r2SCAN run on Fr2Cs3HBr4 (space group Cm) (remark: doubtful: the cell and its end members may not have kept one structure) finished: energy of mixing from Fr5HBr4 and Cs5HBr4 in the I4/m structure = 0.920 meV/atom